compound, space group, case, theory, remark, result
MnRh2Sb, No. 139, "(100) slab, 8.2-Å-thick slab", PBEsol, -, N(E) within ~0.2 eV of EF 0.689 states/eV per atom; near-EF spin polarization 28.70 %; largest local spin magnetic moment μ_spin 4.183 μB
V7Sn, No. 139, "(100) slab, 6.4-Å-thick slab", r2SCAN, -, N(E) within ~0.2 eV of EF 1.549 states/eV per atom
ordered Mg0.5Zn0.5Pd, No. 123, "(110) slab, 8.3-Å-thick slab", PBEsol, doubtful, N(E) within ~0.2 eV of EF 0.353 states/eV per atom
TiIr2RhAl4, R-3m, -, LDA, not the ground state, N(E) within ~0.2 eV of EF 0.801 states/eV per atom; near-EF spin polarization 12.95 %; largest local spin magnetic moment μ_spin 0.375 μB
VSb3Se8, No. 166, "two-dimensional structure, layer count 1", rVV10, -, N(E) within ~0.2 eV of EF 0.455 states/eV per atom; largest local spin magnetic moment μ_spin 1.012 μB
MgScZr2, P4mm, "(110) surface, 8.9 Å film", HSE03, -, N(E) within ~0.2 eV of EF 1.243 states/eV per atom
TiFe2In, P4/mmm, -, LDA, -, N(E) within ~0.2 eV of EF 1.137 states/eV per atom; mean Fermi velocity ⟨vF⟩ 1.717 10⁵ m/s; near-EF spin polarization -59.47 %; largest local spin magnetic moment μ_spin 0.407 μB
TiNbO4, No. 109, "(110) slab, 7.1-Å-thick slab", LDA, -, N(E) within ~0.2 eV of EF 0.309 states/eV per atom